DFT results

PdAuSb (space group I4mm, No. 107); DFT-HSE06; calculated E_gap with SO coupling 0.00 eV
RuSbAs (space group P21/c); DFT-r2SCAN; volume 19.1 A^3/atom
YRh4GaSn2 (space group R-3m, No. 166); DFT-r2SCAN; number of electrons in occupied 4d states per Y atom 2.0; band center ε_4d − EF of occupied Y states -2.89 eV; number of electrons in occupied 4d states per Rh atom 8.5; band center ε_4d − EF of occupied Rh states -2.62 eV; number of electrons in occupied 4s states per Ga atom 1.1; band center ε_4s − EF of occupied Ga states -7.59 eV
KCa(CO3)2 (space group C2/c, No. 15); DFT-r2SCAN; average Bader charge of K 0.89 e; average Bader charge of Ca 1.68 e; average Bader charge of C 2.40 e; average Bader charge of O -1.23 e
Sc4Ge2N (space group I4/mmm); DFT-r2SCAN; unscreened Drude plasma energy 2.37 eV; lowest plasmon excitation energy 15.06 eV; absorptance averaged over the solar spectrum in the opaque limit 55 %; VLT (10 nm film) 29 %; width of the photon-energy range with hyperbolic dispersion 0.00 eV; mean imaginary dielectric constant ε₂ due to interband transitions at wavelengths of 800 to 2500 nm 18
C2H4O2N2 (space group P21/c, No. 14); r2SCAN+rVV10; calculated Eg 3.81 eV
Y5Si3H (space group P63/mcm); DFT-r2SCAN; real part of the dielectric constant at a wavelength of 633 nm 8.1; ε2 at 633 nm 14
C4H10N8O6 (space group P-1, No. 2); r2SCAN+rVV10; number of electrons in occupied 2p states per C atom 1.9; barycentre of the filled part of the C 2p band referenced to the valence band edge Ev -6.12 eV; number of electrons in occupied 1s states per H atom 0.5; barycentre of the filled part of the H 1s band referenced to the valence band edge Ev -8.15 eV; number of electrons in occupied 2p states per O atom 4.6; barycentre of the filled part of the O 2p band referenced to the valence band edge Ev -3.90 eV
1T-PdS2; r2SCAN+rVV10; interband ε2 at 3 eV 13; interband ε2 at 5 eV 4.4
Pd3CuAs (space group P21/m, No. 11); DFT-r2SCAN; interband ε2 at 0.5 eV 67; interband ε2 at 0.75 eV 52; interband ε2 at 1 eV 47; interband ε2 at 1.25 eV 32; interband ε2 at 1.5 eV 27; interband ε2 at 2 eV 18
K2RuO3(OH)2 (space group P212121, No. 19); DFT-r2SCAN; electric field gradient Vzz at Ru -10.4 ×10²¹ V/m²; EFG asymmetry parameter η at the Ru site 0.52; absolute value of eQV_zz/h at the ruthenium nucleus 115 MHz; maximum ruthenium nuclear quadrupole resonance (NQR) frequency 33.0 MHz
Sr16Ru15O48 (space group P-1, No. 2); DFT-r2SCAN (remark: metallic, and in good metals electrons carry most of the heat); Pugh's ratio B/G 2.17; longitudinal sound velocity vL 6.58 km s⁻¹; transverse sound velocity 3.51 km s⁻¹; average acoustic velocity 3.93 km s⁻¹; ΘD 507 K; minimum lattice contribution to the thermal conductivity 1.4 W/(m K)
Ag3OF (space group C2/m, No. 12); DFT-r2SCAN; L* 58; a* value 2; CIELAB b* -2; chroma C* 2
CdSnSbP (space group Cc, No. 9); r2SCAN+rVV10; mean Cd Bader volume 23.9 Å^3; mean Sn Bader volume 26.3 Å^3; mean Sb Bader volume 38.4 Å^3; mean P Bader volume 29.1 Å^3
ZrNi4Ag (space group F-43m, No. 216); DFT-r2SCAN (remark: metallic, and in good metals electrons carry most of the heat); κe (Wiedemann–Franz, 300 K) 59 W/(m K); Pugh's ratio B/G 2.08; longitudinal sound velocity vL 5.80 km s⁻¹; transverse sound velocity 3.14 km s⁻¹; average acoustic velocity 3.50 km s⁻¹; ΘD 443 K; minimum lattice contribution to the thermal conductivity 1.2 W/(m K)
Ca3Ti2Si4O14 (space group C2/c, No. 15); r2SCAN+U; average Bader charge of Ca 1.65 e; average Bader charge of Ti 2.05 e; average Bader charge of Si 3.31 e; average Bader charge of O -1.59 e
Y8CuTe4Se3 (space group R-3m, No. 166); r2SCAN+rVV10; volume 26.4 A^3/atom
AuCrF6 (space group R-3); r2SCAN+U; saturation magnetisation μ_0M_s 0.12 T
Rb6H5I (space group C2/m); r2SCAN+rVV10; hole effective mass at 16° from the normal to the ab plane 2.5 m₀; effective mass of holes in the b direction 5.6 m₀; effective hole mass along a direction 16° from the a axis 5.8 m₀
BiPd2Te2 (space group P63/mmc, No. 194); r2SCAN+rVV10; N(EF) including spin-orbit coupling 0.49 per eV per atom
LaAu4Al (space group Cmmm); DFT-r2SCAN; mean La Bader volume 22.1 Å^3; mean Au Bader volume 23.0 Å^3; mean Al Bader volume 8.3 Å^3
Li2AcReN4 (space group Pmn21); r2SCAN shifted to the HSE06 gap; direct-transition absorption onset at α = 1 × 10⁴ cm⁻¹ 3.61 eV; calculated absorption onset relative to the band gap 0.10 eV; direct-transition absorption onset at α = 10 × 10⁴ cm⁻¹ 3.77 eV; coefficient of direct absorption for 589 nm light 0.00 per μm; photovoltaic efficiency limit of a 0.5 μm film from direct optical transitions 0.8 %
Pd5PtCu2 (space group Pbam); DFT-r2SCAN; N(EF) including spin-orbit coupling 1.02 per eV per atom
HfAg2Zn3 (space group P4/mmm, No. 123); DFT-r2SCAN; electronic density of states at the Fermi level N(EF) 0.37 per eV per atom
Cu2GaAl (space group Pmmn); DFT-r2SCAN; nearest-neighbour bond length d(Cu–Ga) 2.56 angstrom; nearest-neighbour bond length d(Cu–Al) 2.58 angstrom
MnAl4 (space group Cm, No. 8); DFT-r2SCAN; mean Mn Bader volume 22.3 Å^3; mean Al Bader volume 12.8 Å^3
C6H11BrN2O (space group P-1, No. 2); r2SCAN+rVV10; average Bader charge of C 0.25 e; average Bader charge of H 0.28 e; average Bader charge of O -1.23 e; average Bader charge of N -1.34 e; average Bader charge of Br -0.74 e
Pb2P2Se6 (space group P21/c); r2SCAN+rVV10; energy above the hull (EAH) 0.0 meV atom⁻¹; E_coh per atom 3.37 eV per atom; density ρ 6.06 g/cm^3; E_form (SOC) -0.365 eV per atom; vs experiment: density = 6.14 g/cm³
Tl2AgGeBr5 (space group Cmc21, No. 36); r2SCAN+rVV10; energy above the hull (EAH) 26 meV atom⁻¹; E_coh per atom 2.85 eV per atom; density ρ 6.00 g/cm^3; E_form (SOC) -0.663 eV per atom
TiSbPoO6 (space group P312, No. 149); DFT-r2SCAN; E_f -1.82 eV per atom
AmTiSiO5 (space group Cc, No. 9); r2SCAN+U; mean Am Bader volume 18.2 Å^3; mean Ti Bader volume 7.7 Å^3; mean Si Bader volume 2.8 Å^3; mean O Bader volume 13.7 Å^3
Sc3Ni4Sn2 (space group P-3m1, No. 164); DFT-r2SCAN; average Bader charge of Sc 1.43 e; average Bader charge of Ni -0.83 e; average Bader charge of Sn -0.49 e